Computed values

Task: estimate the HSE06 with spin-orbit coupling result for ZnSe (P4/nmm).
Answer: calculated bandgap 2.51 eV
Experiment gives ZnSe (F-43m) a band gap of 2.7 eV (bulk).

Task: estimate the HSE06, on the structure from r2SCAN+U+rVV10, of the electrons alone, at long wavelengths result for CaCu2O3 (Pmmn).
Answer: refraction index 2.179 and Δn 0.599

Task: estimate the DFT-r2SCAN result for the (20$\bar{1}$) surface of BaZnI$_{4}$ (#14).
Answer: surface energy per unit area 0.10 J/m2

Q: What does r2SCAN, from the optical spectrum give for Cu$_{3}$AlS$_{4}$ (#121)?
A: The Drude plasma frequency is 3.25 eV.

Task: estimate the r2SCAN+rVV10 result for the (10$\bar{1}$1) surface of scandium monosulfide (ScS) (#194).
Answer: work function φ 3.62 eV

Q: What does r2SCAN+rVV10 give for Pb4LaAgSe6 (I41/amd)?
A: The D$_{calc}$ is 7.63 g/cc and the E$_{coh}$ is 3.92 eV atom⁻¹.

Q: What does G₀W₀@r2SCAN give for WRuB$_{4}$ (#187)?
A: The G0W0 quasiparticle lifetime of electrons 2 eV above the Fermi level is 6.6 fs, the inelastic mean free path (IMFP) of 2 eV electrons from G₀W₀ is 3.3 nm, the inelastic mean free path (IMFP) of 5 eV electrons from G₀W₀ is 1.2 nm, the quasihole lifetime at 2 eV from one-shot GW is 7.3 fs and the inelastic mean free path (IMFP) of 2 eV holes from G₀W₀ is 2.5 nm.

Q: What does Boltzmann equation in r2SCAN+rVV10 give for β-germanium disulfide (#14)?
A: The proportion of κ$_{L}$ due to wave-like phonon tunnelling at 300 K (Boltzmann equation, r2SCAN) is 15.00 %, the ratio of largest to smallest principal lattice thermal conductivity at 300 K from the phonon Boltzmann equation at the r²SCAN level is 3.37, the smallest eigenvalue of the κ$_{L}$ tensor at 300 K (r2SCAN-BTE) is 0.47 W/(m·K), the mean fractional phonon linewidth at T = 300 K from r²SCAN Boltzmann transport calculations is 1.40 % and the average lattice thermal conductivity at 300 K (r2SCAN+rVV10) is 1.2 W/(m·K).

Task: estimate the r2SCANh, of the electrons alone, at long wavelengths result for lithium triniobate (LiNb$_{3}$O$_{8}$) (#14).
Answer: Δn 0.098 and refraction index 2.208

Q: What does HSE06+D3 give for GeSe$_{3}$ (#57)?
A: The magnetic moment per atom is 0.00 μ_B/atom.

Task: estimate the DFT-r2SCAN result for the (0001) surface of Co$_{3}$Ir (#194).
Answer: work function φ 5.06 eV

Q: What does DFT-r2SCAN give for the (301) surface of Nb4NiGe (I422) (no spin)?
A: The work function φ is 3.90 eV.

Task: estimate the r2SCAN+rVV10 with independent particles and HSE06's gap, at long wavelengths result for CuBe$_{4}$N$_{3}$ (#166) (gap: HSE06, wavelength: 589, thickness: 500).
Answer: long-wavelength refractive index (IPA) 2.53 and Δn(ω→0) in the IPA 0.109

Q: What does DFT-r2SCAN give for the (110) surface of calcium metavanadate (CaV$_{2}$O$_{6}$) (#107)?
A: The surface energy per unit area is 0.41 J/m2.

Q: What does r2SCAN with the coupling to phonons give for Mo$_{2}$TcGe (#131)?
A: The electronic heat capacity coefficient γ$_{el}$ (r2SCAN functional) is 8.79 mJ/(mol K²).

Q: What does r2SCAN+U with the gap of HSE06, with independent particles give for VO2(M1) (P21/c)?
A: The film extinction coefficient at 365 nm is 0.46 and the Re(ñ) of the film at 365 nm is 3.04.

Q: What does r2SCAN+U give for rhodium vanadate (RhVO$_{4}$) (#12)?
A: The magnetic moment per atom is 0.00 μ_B/atom.

Task: estimate the DFT-HSE06 result for Ge$_{4}$SiS$_{6}$ (#9).
Answer: calculated bandgap 2.18 eV

Task: estimate the Boltzmann transport with scattering in proportion to the density of states (r2SCAN's bands fitted to HSE06's, with spin-orbit coupling) result for AlSi6As (P3m1).
Answer: S (undoped, T = 300 K, τ⁻¹ ∝ DOS) -146 uV/K, Seebeck coefficient at 300 K and an electron concentration of 10²⁰ cm⁻³ with a scattering rate proportional to the density of states -122 uV/K and Seebeck coefficient at 300 K and a hole concentration of 10²⁰ cm⁻³ (scattering rate proportional to the DOS) 88 uV/K

Q: What does DFT-r2SCAN give for ScAsTe (#62)?
A: The E$_{form}$ is -1.10 eV atom⁻¹.

Task: estimate the DFT-r2SCAN result for TaW$_{5}$ (#65).
Answer: magnetic moment per atom 0.00 μ_B/atom

Task: estimate the HSE06+D3 result for In$_{2}$GaGeS$_{3}$ (#164).
Answer: calculated bandgap 0.79 eV

Task: estimate the r2SCAN+rVV10 result for Th2SBr2 (R-3m).
Answer: D$_{calc}$ 7.66 g/cc, signed distance to the hull of all other phases (positive above) -7 meV/atom, E$_{coh}$ 5.58 eV atom⁻¹ and total DOS at the Fermi energy 0.38 per eV per atom

Q: What does vdW-DF-cx give for Nb$_{2}$SiTe$_{2}$ (#139)?
A: The magnetic moment per atom is 0.00 μ_B/atom.

Q: What does r2SCAN+U+rVV10 give for AlMoF$_{6}$ (#14)?
A: The bulk modulus is 41 GPa.

Q: What does r2SCAN+rVV10 give for the (01-12) surface of Ag3Au3Ge10P12 (R3m) (remark: may be polar)?
A: The surface energy per unit area is 1.00 J/m2.

Q: What does perturbation theory (r2SCAN) give for Rb$_{2}$Na$_{2}$Sn$_{2}$Sb$_{2}$BrCl (#160) (temperature: 600, bands: hse06, carriers: electrons, doping: 19)?
A: The ε$_{∞}$ (AMSET input) is 7.1.

Task: estimate the DFT-HSE06 result for AgCuO$_{2}$ (#12).
Answer: calculated bandgap 1.11 eV

Task: estimate the DFT-r2SCAN result for Y$_{2}$HfO$_{5}$ (#63).
Answer: average volume per atom 15.5 Å³/atom

Task: estimate the vdW-DF-cx result for Mo2Os2N (P-6m2).
Answer: average volume per atom 12.6 Å³/atom

Task: estimate the r2SCAN, for the best-conducting or the mean polarisation result for CsCl-type NiGa (wavelength: 633, thickness: 10) (remark: above a zero of ε1 at 1.81 eV that is too damped to count).
Answer: lowest plasmon energy (best-conducting or mean polarization) 17.89 eV

Q: What does DFT-r2SCAN give for the (01$\bar{1}$) surface of Tl$_{2}$ZrTa$_{2}$WO$_{11}$ (#2)?
A: The IP is 6.99 eV.